| Formula | Symmetry | Case | Functional | Remark | Result |
|---|---|---|---|---|---|
| Mo | Im-3m, cubic | Ru_Mo + C_i defect complex, supercell size: 108 sites | r2SCAN | - | Ru-C distance (in the most stable configuration found) 1.92 Å |
| vapor-phase conversion of RuOF4 and Zn(C2H5)2 into RuO(C2H5)F3 and Zn(C2H5)F by exchange of ligands | - | - | ωB97X-D3(BJ) | - | Ru-C distance (new bond in the first product) 2.04 Å; Ru-C Mayer bond order (new bond in the first product) 0.95; Hirshfeld charge on the Ru in the first product 0.87 e; Zn-F distance (new bond in the second product) 1.76 Å; Zn-F Mayer bond order (new bond in the second product) 0.79; Hirshfeld charge on the Zn in the second product 0.56 e |
| reactant complex of the gas-phase ligand exchange Ru(CH3)Cp(CO)2 + Al(CH3)3 → Ru(CH3)2(CO)2 + Al(CH3)2Cp | - | S = 0 | ωB97X-D3(BJ) | - | Ru-C distance (bond that the reaction breaks) 2.22 Å; Ru-C Mayer bond order (bond that the reaction breaks) 2.04; Al-C distance (bond that the reaction breaks) 1.97 Å; Al-C Mayer bond order (bond that the reaction breaks) 1.08; Ru-C distance (bond that the reaction forms) 3.84 Å; Ru-C Mayer bond order (bond that the reaction forms) 0.00 |
| transition state of the gas-phase reaction Ru(C2H5)Cp(CO)2 + Si(CH3)(OSiH3)3 → Ru(C2H5)(CH3)(CO)2 + Si(OSiH3)3(cyclo[CHCHCHCHCH]) | - | singlet path; second reactant: a molecular model of a methyl; surface modeled: a low-k organosilicate | ωB97X-D3(BJ) | another of the model's groups binds in the highest saddle, which may lie too low | Ru-C distance (breaking bond) 2.41 Å; Ru-C Mayer bond order (breaking bond) 0.61; Si-C distance (breaking bond) 2.27 Å; Si-C Mayer bond order (breaking bond) 0.60; Ru-C distance (forming bond) 2.30 Å; Ru-C Mayer bond order (forming bond) 0.46 |